Calculated properties

| crystal | space group | case | method | remark | formation energy [eV] |
|---|---|---|---|---|---|
| ScSeCl | - | neutral Sc vacancy in a sheet, 36-atom cell, from the pure elements | HSE06 | doubtful: it includes the strain energy of another functional's geometry | 7.8 |
| In$_{2}$GaPSb$_{2}$ | P3m1, trigonal | neutral phosphorus antisite on the indium site (next to 3 P and 1 Sb), 24-atom host supercell, chemical potentials taken from the elemental phases | PBEsol | - | 2.0 |
| SrMgIrO6 | P312 | neutral Sr interstitial, 27-atom cell, from the pure elements | LAK | doubtful: it includes the strain energy of another functional's geometry | -5.8 |
| In4GaAl2As7 | R3m | neutral F interstitial, 42-atom cell, from the pure elements | HSE06 | doubtful: it includes the strain energy of another functional's geometry | -2.0 |
| In$_{2}$Ga$_{2}$Al$_{3}$Sb$_{7}$ | P1, triclinic | neutral indium monovacancy (site 1 of 2), 28-atom host supercell, chemical potentials taken from the elemental phases | r2SCAN | - | 2.9 |
| WMoGeSi$_{3}$ | P4/mmm, tetragonal | neutral germanium antisite on the molybdenum site, 48-atom host supercell, chemical potentials taken from the elemental phases | PBEsol | - | 5.1 |
| ordered Ga$_{0.75}$Al$_{0.25}$Sb | P-4m2, tetragonal | neutral antimony monovacancy (next to 2 Al and 2 Ga), 32-atom host supercell, chemical potentials taken from the elemental phases | HSE06 | doubtful: it includes the strain energy of another functional's geometry | 3.7 |
| Mg$_{4}$PbP$_{2}$As$_{2}$ | P4/mmm, tetragonal | neutral interstitial lead, 36-atom host supercell, chemical potentials taken from the elemental phases | LDA | doubtful: it includes the strain energy of another functional's geometry | 1.8 |
| Zr$_{4}$CoPd | P4/mcc, tetragonal | neutral cobalt antisite on the palladium site, 24-atom host supercell, chemical potentials taken from the elemental phases | r2SCAN | - | 1.2 |
| Ti2NbSn | Ama2 | neutral Sn-on-Ti antisite (site 2 of 2), 32-atom cell, from the pure elements | SevenNet-l3i5 (machine-learned potential) | - | 0.8 |
| Ba$_{3}$LaAu$_{4}$ | P4/mmm, tetragonal | neutral gold antisite on the lanthanum site, 32-atom host supercell, chemical potentials taken from the elemental phases | r2SCAN | doubtful | 1.6 |
| PtSeTe | C2/m, monoclinic | neutral hydrogen interstitial defect, 36-atom host supercell, chemical potentials taken from the elemental phases | r2SCAN | doubtful: it includes the strain energy of another functional's geometry | 0.6 |
| Au$_{3}$InSnBi | R3, rhombohedral | neutral tin monovacancy, 24-atom host supercell, chemical potentials taken from the elemental phases | PBEsol | - | 1.1 |
| SiP2O7 | P21/c | neutral O vacancy (site 2 of 4), 40-atom cell, from the pure elements | r2SCAN | - | 4.8 |
| Sn3Ge4Si5 | P1 | neutral Si vacancy (next to 2 Ge, 1 Si and 1 Sn), 24-atom cell, from the pure elements | PET-OMAD-S (machine-learned potential) | - | 1.7 |
| InAl$_{5}$ | P4/mmm, tetragonal | neutral indium antisite on the aluminum site (site 2 of 3), 54-site supercell, μ_In at the In-rich limit | SevenNet-l3i5 (machine-learned potential) | - | 0.6 |
| Ba$_{2}$Ag$_{4}$BiAs$_{3}$ | P-4m2, tetragonal | neutral interstitial silver, 30-atom host supercell, chemical potentials taken from the elemental phases | HSE06 | doubtful: it includes the strain energy of another functional's geometry | 1.3 |
| In7GaPAs7 | P1 | neutral In vacancy (site 3 of 7), 32-atom cell, from the pure elements | SevenNet-0 (machine-learned potential) | - | 1.8 |
| MgPt$_{2}$Al | P4/mmm, tetragonal | neutral aluminum monovacancy, 32-atom host supercell, chemical potentials taken from the elemental phases | r2SCAN+SOC | - | 1.9 |
| glaserite-type LuO8P2Rb3 | - | neutral phosphorus monovacancy, 42-atom supercell, elemental reference states | PBEsol | - | 11.7 |
| Sr$_{2}$MgS$_{3}$ | P-3m1, trigonal | neutral sulfur monovacancy (next to 3 Mg and 3 Sr), 24-atom host supercell, chemical potentials taken from the elemental phases | r2SCAN-L | doubtful: it includes the strain energy of another functional's geometry | 4.9 |
| SnGe$_{11}$ | Pm, monoclinic | neutral germanium monovacancy (site 4 of 11), 24-site supercell, μ_Sn at the Sn-rich limit | PET-OMAD-S (machine-learned potential) | doubtful: a label or description may not fit the structure that was computed | 1.4 |
| VAl$_{2}$Cl$_{8}$ | C2/c, monoclinic | neutral interstitial vanadium, 44-atom host supercell, chemical potentials taken from the elemental phases | rVV10 | doubtful: the pseudopotential, basis or grid may have caused an error | 3.0 |
| ordered Ge$_{3.5}$Si$_{2.5}$C | R3m, rhombohedral | neutral silicon monovacancy (next to 4 Ge), 42-atom host supercell, chemical potentials taken from the elemental phases | PBEsol | - | 1.0 |